| Crystal | Symmetry | System | Functional | Remark | Result |
|---|---|---|---|---|---|
| HfO₂ in the polar orthorhombic Pca2_1 structure with Al replacing 6.25% and Ce replacing 3.12% of the cations, charge-balanced by vacancies on 1.56% of the O sites | - | fully relaxed Hf₂₉Al₂CeO₆₃ supercell, one special quasi-random structure | r²SCAN+rVV10 | - | mean Bader charge of Al 2.60 e; mean Bader charge of Hf 2.73 e; mean Bader charge of Ce 2.37 e; mean Bader charge of O -1.38 e |
| the gas-phase dissociative electron attachment e⁻ + PH2(SiMe3) → PH2⁻ + SiMe3 | - | - | PBE0-D3(BJ)//ωB97X-D3(BJ) | not checked against measurements | thermochemical threshold energy at 0 K 1.99 eV |
| GeAsSe | Pnna | point defect Si_Se | r²SCAN+rVV10 with HSE06 band edges | such peaks were too low in GaN | emission peak if radiative (electron capture at charge +2) 0.93 eV |
| B2H6 adsorbed on bare RuAl(110) | - | coverage 1.00 per nm², reacted: split into B2H4 (on Ru) and 2 × H (on Ru), 3 B-H bonds opened | r²SCAN+rVV10 | this method missed its lab check; other products may be lower | reactive adsorption energy from the gas (negative if exothermic) -3.38 eV |
| an extra Cu atom in amorphous SiO2 of ordinary density, built by bond switching | - | charge +1, Fermi level at mid-gap, mean over cells' lowest sites | r²SCAN+rVV10 on r²SCAN geometries | not checked against measurements; the glass is a bond-switching model | solution energy (against bulk Cu) 2.05 eV; solution energy (against a free Cu atom) -2.09 eV |
| monoclinic HfO₂ | - | point defect Na_Hf, net spin moment: 3 μB for charge +2, 2 μB for charge +1 | HISS | the spin is unsure; the same atoms are lower as another defect; such values missed their lab check | effective phonon energy (charge +2, along the +2/+1 configuration coordinate) 27 meV; relaxation energy (charge +1, from the geometry of charge +2) 1.50 eV; Huang Rhys factor (charge +1, from the geometry of charge +2) 45; effective phonon energy (charge +1, along the +2/+1 configuration coordinate) 29 meV; emission width at 0 K (electron capture at charge +2) 0.57 eV |
| Ti(NH₃)⁺ → Ti⁺ + NH₃ (gas phase) | - | - | ωB97M-V//ωB97X-D3(BJ) | not checked against measurements; unsure, as CCSD(T) disagrees | dissociation energy at 0 K 1.95 eV |
| polar AbA BcB configuration of parallel bilayer MoSe₂ | - | with +1% biaxial strain applied, stacking notation starts at the bottom, capitals mark anions | r²SCAN+rVV10 | not checked against measurements | valence band maximum relative to the vacuum above (at Γ) -5.340 eV; share of the valence band maximum on layer 1 from the bottom 47 %; share of the valence band maximum on layer 2 from the bottom 53 %; conduction band minimum relative to the vacuum above (at K) -4.202 eV; share of the conduction band minimum on layer 1 from the bottom 100 %; share of the conduction band minimum on layer 2 from the bottom 0.00 % |
| stepped (0001) surface of 4H-SiC (bilayer step height), all other surface sites capped by H | - | reaction BH3(g) → BH2* + H* (dissociative adsorption) at two neighbouring atoms of a step's edge (bare C and bare C), 2.62 nm² simulation cell | r²SCAN+rVV10 | - | zero-point correction to the activation barrier (from the adsorbed state) -0.06 eV; zero-point correction to the transition-state energy (relative to the separated reactants) -0.01 eV; zero-point correction to the adsorption energy before reaction 0.05 eV; zero-point correction to the reaction energy (from the separated reactants to the product) 0.22 eV |
| Si substituting for one W atom at a depth of 4.6 Å in W(100) | - | - | BEEF-vdW on rescaled rev-vdW-DF2 geometries | the same calculation in rev-vdW-DF2 missed its lab check on pure metals | substitution energy (Si taken from solid Si, W returned to solid W) 0.90 eV |
| gas-phase dissociative ionization e⁻ + C5Me5 → C9H12 (SMILES CC1=C(C)C(C)=C(C)[C]1) + CH3⁺ + 2 e⁻ | - | parent molecule: pentamethylcyclopentadienyl radical | r²SCAN-D4//ωB97X-D3(BJ) | not checked against measurements | thermochemical threshold energy at 0 K 14.34 eV |
| clean (0001) facet of α-phase Al₂O₃ | - | ordered monolayer of the sulfonic acid C6H6O3S (R-SO3H → RSO3* + H*, R = phenyl, H* on a surface anion) | rev-vdW-DF2 | not checked against measurements; a small difference, which magnifies errors; at one density or more, includes a rearrangement of the surface | reaction energy per added molecule (on going from 3.41 to 5.11 per nm², negative if favourable) -2.0 eV |